{"formula": "NH2 adsorbed on Mo(110) precovered with 1.1 PhEt per nm²", "case": "1.75 nm² cell, PhEt: ethylbenzene", "xc": "rev-vdW-DF2", "remark": "this method missed its lab check on clean surfaces; the clean surface's cell may differ in width", "change in adsorption energy from the clean surface (positive if weaker) [eV]": 0.05}